Calculated properties

We ran HSE06 on r2SCAN geometries on an O atom (bonded to 1 Ga and 3 Zn; 3.24 Å from the defect) at an O vacancy (charge 0; the missing O was bonded to 2 In and 2 Zn; nearest metals Zn at 1.7 Å, In at 1.9 Å, In at 2.1 Å, Zn at 2.6 Å and Zn at 3.2 Å) in a-InGaZnO4 model prepared by cooling at 270 K/ps (remark: such values missed their lab check; a learned potential made the glass) and found that its quadrupole coupling C_Q of ¹⁷O is 2.75 MHz.